Simulation summary

The (110) surface of NbRu2Fe [P4/mmm] (8.8 Å film) was studied in GGA-PBEsol, where its DOS within ~0.2 eV of E_F equals 0.937 states/eV per atom, its near-E_F spin polarization equals -1.52 % and its maximum atom-resolved spin moment equals 3.007 Bohr magnetons.